Simulation summary

| compound | symmetry | theory | remark | E<sub>f</sub> [eV atom⁻¹] |
|---|---|---|---|---|
| Au2AlBO4 | I-4 | TPSS | doubtful: it includes the strain energy of another functional's geometry | -1.39 |